Within RPBE on r2SCAN geometries, Sn-for-Zr substitution in amorphous ZrB2 (mean across local environments, one per site) (remark: not checked against measurements; a learned potential made the glass; some hops end in hardly any well; sites were chosen for an easy hop of the host's atom) is found to have an Em (hop into adjacent Zr vacancy) of 0.71 eV.